Calculated properties

| Compound | Space group | System | Method | Remark | Result |
|---|---|---|---|---|---|
| AuCu2SbSe4 | I-42m | - | vdW-DF2 | - | N(E) within ~0.4 eV of E_F 0.603 states/eV per atom |
| Zr2As | P4/nmm | - | r²SCAN | - | N(E) within ~0.4 eV of E_F 0.560 states/eV per atom |
| La4SeO | Cm | - | PBEsol | - | N(E) within ~0.4 eV of E_F 1.166 states/eV per atom; excess enthalpy over a mechanical mixture of P63mc La2O and P63mc La2Se 55.65 meV/atom |
| Au6Pd2Sc3Hf | I4mm | - | PBEsol | - | N(E) within ~0.4 eV of E_F 0.393 states/eV per atom; isotropic shear modulus μ (Hill approximation) 56.71 GPa; Young's modulus E in the Hill approximation 151.0 GPa; maximum phonon frequency at Γ (simulation cell) 245.3 cm^-1; excess enthalpy over a mechanical mixture of P4mm Sc2PdAu3 and P4mm Hf2PdAu3 -1.349 meV/atom; polycrystalline Poisson's ratio ν (Hill average) 0.332 |
| Cu2MgBa | C2/m | - | HSEsol | - | N(E) within ~0.4 eV of E_F 0.443 states/eV per atom |
| Ti4HfS4Se6 | P3m1 | -3.6% uniaxial strain along [1-100], other dimensions held | optB88-vdW | - | N(E) within ~0.4 eV of E_F 0.323 states/eV per atom |
| TaN | P63/mmc | - | BEEF-vdW | - | N(E) within ~0.4 eV of E_F 0.181 states/eV per atom |
| GeSi5C5Sn | P3m1 | +1.6% biaxial strain in the (0001) plane, other dimensions held | TM | doubtful: the cell may not be fully relaxed | N(E) within ~0.4 eV of E_F 0.124 states/eV per atom; strain energy 9.621 meV/atom; average of the two in-plane principal stresses (tension taken as positive) 6.439 GPa |
| MoTiCN | P31m | - | r²SCAN | - | N(E) within ~0.4 eV of E_F 0.444 states/eV per atom |
| BaPdZnSi | R3m | - | PBEsol | - | N(E) within ~0.4 eV of E_F 0.558 states/eV per atom; maximum phonon frequency at Γ (simulation cell) 319.2 cm^-1 |
| Sn2TeS2 | C2/m | - | HSEsol | - | N(E) within ~0.4 eV of E_F 0.384 states/eV per atom |
| Cu3Sn | Pm-3m | - | vdW-DF2 | - | N(E) within ~0.4 eV of E_F 0.342 states/eV per atom |
| Ag6TeS6 | R-3m | - | HISS | - | N(E) within ~0.4 eV of E_F 0.113 states/eV per atom |
| FePtNi2 | F222 | - | AM05 | - | N(E) within ~0.4 eV of E_F 1.088 states/eV per atom; spin polarisation near the Fermi level -39.15 %; largest atomic spin magnetic moment 2.895 Bohr magnetons |
| ReB2 | P63/mmc | - | AM05 | - | N(E) within ~0.4 eV of E_F 0.367 states/eV per atom |
| MgCd3Zr4Zn4 | I4mm | - | PBEsol | - | N(E) within ~0.4 eV of E_F 0.528 states/eV per atom; isotropic shear modulus μ (Hill approximation) 38.95 GPa; Young's modulus E in the Hill approximation 101.3 GPa; maximum phonon frequency at Γ (simulation cell) 221.8 cm^-1; excess enthalpy over a mechanical mixture of P4/nmm MgZrZn and P4/nmm CdZrZn -17.11 meV/atom; polycrystalline Poisson's ratio ν (Hill average) 0.300 |
| SnCaBa | P-1 | - | PBEsol | - | N(E) within ~0.4 eV of E_F 0.821 states/eV per atom; maximum phonon frequency at Γ (simulation cell) 162.7 cm^-1 |
| NbTa4VC6 | P-3m1 | - | WC | - | N(E) within ~0.4 eV of E_F 0.377 states/eV per atom |
| 4Ha-tantalum(IV) selenide | - | -3% biaxial strain in the (0001) plane | HISS+SOC | - | N(E) within ~0.4 eV of E_F 0.440 states/eV per atom |
| Zn3Ru2CuTi6 | Cmmm | - | r²SCAN+rVV10 | - | N(E) within ~0.4 eV of E_F 0.670 states/eV per atom; excess enthalpy over a mechanical mixture of P4/mmm Ti2RuZn and P4/mmm Ti2CuZn 10.02 meV/atom |
| InPtMg | F-43m | - | HSE06 | - | N(E) within ~0.4 eV of E_F 0.374 states/eV per atom |
| Hf4S3Se3Te2 | P3m1 | - | rVV10 | - | N(E) within ~0.4 eV of E_F 0.249 states/eV per atom; isotropic shear modulus μ (Hill approximation) 18.39 GPa; Young's modulus E in the Hill approximation 46.70 GPa; elastic constant C11 100.8 GPa; elastic constant C12 21.54 GPa; elastic constant C13 12.56 GPa |
| RuIr5Mn2V4 | I4/mmm | - | PBEsol | - | N(E) within ~0.4 eV of E_F 1.252 states/eV per atom; spin polarisation near the Fermi level -19.39 %; maximum phonon frequency at Γ (simulation cell) 250.8 cm^-1; largest atomic spin magnetic moment 3.427 Bohr magnetons |
| AgCuCa10 | I4/mmm | +1.2% biaxial strain in the (110) plane | r²SCAN+rVV10 | - | N(E) within ~0.4 eV of E_F 0.975 states/eV per atom; strain energy 1.623 meV/atom; average of the two in-plane principal stresses (tension taken as positive) 0.571 GPa |